| compound | space group | functional | remark | result |
|---|---|---|---|---|
| KCdNiCl<sub>6</sub> | C2 | r2SCAN+U+rVV10 shifted to the HSE06 gap | - | refractive index at 589 nm (at 22° from a) 1.49; refractive index at 589 nm (along b) 1.97; refractive index at 589 nm (at 19° from c) 1.76 |
| Rb<sub>2</sub>PuTa<sub>2</sub>O<sub>7</sub> | I4/mmm | HSE06 | - | theoretical band gap 0.0 eV |
| Y2NiSn6 | Cmmm | r²SCAN | metallic, and in good metals electrons carry most of the heat | bulk over shear modulus 1.56; longitudinal sound speed 4.21 km/s; transverse sound speed 2.47 km/s; mean sound speed 2.74 km/s; Debye temperature 282 K; minimum lattice thermal conductivity 0.61 W/(m K) |
| SrHAt | P4/nmm | HSE06 | - | theoretical least direct gap 3.88 eV; theoretical band gap with spin-orbit coupling 2.93 eV; theoretical least direct gap with spin-orbit coupling 3.18 eV |
| Sc6NbAl3 | P21/m | r²SCAN | - | plasma frequency 1.41 eV; rms Fermi velocity 1.40 ×10⁵ m/s; resistivity times mean free path 37.4 ×10⁻¹⁶ Ω m²; lowest plasma frequency 1.24 eV; highest plasma frequency 1.62 eV; resistivity times mean free path along best axis 28.7 ×10⁻¹⁶ Ω m² |
| MnGeF<sub>4</sub> | Pmn2<sub>1</sub> | r2SCAN+U shifted to the HSE06 gap | - | onset of direct absorption at 1 per μm 5.73 eV; theoretical onset above band gap 0.64 eV; onset of direct absorption at 10 per μm 5.99 eV; direct absorption at 589 nm 0.00 per μm; efficiency of an ideal solar cell 0.5 μm thick by direct absorption 0.0 % |
| BaAuH2 | P21/c | r²SCAN | - | electron mass (along a) 0.51 m_e; electron mass (along b) 0.85 m_e; electron mass (normal to the ab plane) 3.1 m_e |
| ZrCu<sub>2</sub>Zn | Fm-3m | r²SCAN | - | unscreened plasma energy of free electrons 4.47 eV; lowest plasmon 14.70 eV; plasmonic quality −ε1/ε2 at 633 nm 0.19; sunlight absorbed by an opaque piece 48 %; daylight through a 10 nm film 40 %; mean interband ε2 from 800 to 2500 nm 28 |